crystal, method, remark, result
TlBr (100) covered by CaMg2Sb2 (0001), r2SCAN+rVV10, -, work of separation 0.40 J/m²; shortest distance across 2.65 Å; interface dipole 0.73 eV
Sr2TiO4 (001) covered by MoSe2 (0001), r2SCAN+rVV10, -, work of separation 0.44 J/m²; shortest distance across 3.29 Å; interface dipole 0.61 eV
a-La2Ti2O7/InGaAs2 heterojunction, r2SCAN, a learned potential made the glass; this method failed its lab check, insulator density 5.027 g/cm³; insulator's optical permittivity 4.379
"KxAg1−xNbO3 (x = 0.5)–BaZrxGe1−xO3 (x = 0.25) heterointerface, pseudomorphic on BaZr0.25Ge0.75O3(001)", a dielectric-dependent hybrid + spin-orbit coupling, this method failed a lab check: barrier for electrons, electron barrier from the first layer into the second 1.002 eV
trigonal La2O3 (0001) covered by TiSe2 (0001), r2SCAN+rVV10, -, shortest distance across 2.98 Å; interface dipole 0.23 eV
IrSi/GaN (000-1) Schottky junction, r2SCAN with HSE06 band edges, this method failed its lab check, electron barrier 0.78 eV; hole barrier 2.38 eV
bcc W (100) covered by monoclinic HfZrO4 (001), r2SCAN+rVV10, this method missed its lab check, electronic permittivity of the film along the normal 4.78
orthorhombic BiVO4 (010) covered by Ti2AlC (0001), r2SCAN+rVV10, this method failed a lab check: work of separation, work of separation 3.77 J/m²